| Formula | Space group | Case | Functional | Electron mobility (μ_e) of the cell's absorber [cm²/(V s)] | μ_p in the cell [cm²/(V s)] |
|---|---|---|---|---|---|
| TlCu₁₂In₆Al₅S₂₄ | C2 | light: sun, lifetime: 1, gap: own, bands: semilocal | AMSET (on r2SCAN's bands) | 367.5 | 19.7 |